- ordered Sn$_{1.5}$Si$_{1.5}$N$_{4}$ in C2: hybrid DFT (HSE06) electron effective mass m* 0.29 m0
- Sc$_{2}$NbVO$_{8}$ in I-4m2: DFT (r2SCAN) electron effective mass m* 1.31 m0
- CsGaSe$_{2}$ in C2/c: DFT (r2SCAN) (remark: doubtful: two programs disagree under PBEsol) electron effective mass m* 0.69 m0
- InSiGe$_{2}$C$_{3}$N in Pm, cell parameters taken from GaSiGe$_{2}$C$_{3}$N: DFT (LDA) electron effective mass m* 0.38 m0
- ordered Zn$_{0.5}$Hg$_{0.5}$S in P2$_{1}$/m, cell parameters taken from CdHgS$_{2}$: GLLB-SC electron effective mass m* 0.22 m0
- W$_{3}$S$_{2}$Se$_{2}$Te$_{2}$ in P3m1, at 0.5 GPa: HSE06+D3 electron effective mass m* 0.54 m0
- ordered BeZnS$_{1.5}$Se$_{0.5}$ in P3m1: GLLB-SC (remark: doubtful) electron effective mass m* 0.40 m0
- ordered Rb$_{1.5}$K$_{0.5}$CuAs in Pm: DFT-PBEsol electron effective mass m* 0.28 m0
- chalcopyrite-type CuPN$_{2}$, (100) biaxial strain, ε = -0.8%: GLLB-SC electron effective mass m* 0.43 m0
- rhombohedral double perovskite Ba$_{2}$BiTaO$_{6}$, strained +3.6% in shear between [1-100] and [0001]: hybrid DFT (HSE06) electron effective mass m* 0.48 m0
- CdZnSnO$_{4}$ in Pmma: DFT-PBEsol electron effective mass m* 0.15 m0
- ordered In$_{0.1}$Ga$_{0.1}$Al$_{0.8}$As$_{0.4}$P$_{0.6}$ in Pm: GLLB-SC (remark: doubtful) electron effective mass m* 0.34 m0